Within r2SCAN+rVV10, Nb9AsO25 (space group P4/n) is found to have an average electron effective mass of 1.01 mₑ.
Within PBEsol, Li2RhO3 (space group Immm) is found to have an E_form of -1.50 eV/atom.
Within r2SCAN+SOC, Lu4Pd5In (space group P4/mmm) (constrained to the Sc4Pd5In lattice) is found to have a calculated band gap Eg of 0.00 eV.
Nb2MoRu (space group Fm-3m) was studied in PBEsol (remark: doubtful), where its average Fermi velocity equals 3.591 10⁵ m/s.